Simulation summary

A Ga atom (in C2H6Ga; bonded to 2 C, and to 2 N of the surface) of the adsorbed product of the step N-H* + GaMe3 → N-GaMe2* + CH4 on GaN(10-10), with one NH2 on each top Ga and one H on each top N (coverage 1.01 per nm²) was studied in HSE06 ΔSCF on r²SCAN+rVV10 geometries (remark: its lab check passed, but had no case like this; the product may have lower forms), where its ΔBE(Ga 2p3/2) vs. the substrate peak equals -0.08 eV.